Simulation summary

- α-cristobalite SiO2 (101) with silanol number α_OH = 4.9 nm⁻² (single silanols), Cl atom (in Cl3MoO; bonded to Mo; one of 3 alike) of the adsorbed product of the step O-H* + MoOCl4 → O-MoOCl3* + HCl, adsorbate coverage of 0.61 per nm²: HSE06 ΔSCF on r2SCAN+rVV10 geometries (remark: not checked against measurements; the product may have lower forms; less sure, as electrons probably drifted into a level that the hole pulls down) core-level Cl 2p3/2 binding-energy shift (relative to Cl bonded to Mo in gaseous MoOCl4) -0.48 eV